First-principles data

When CeSi2 (space group P6/mmm) is calculated with PBEsol, the log10 of the Kondo temperature in K is 3.3, the share of the time for which Ce's 4f shell is empty, in the Kondo model is 19 % and the mean strength of the 4f shell's mixing over the 3 eV below the Fermi level is 100 meV.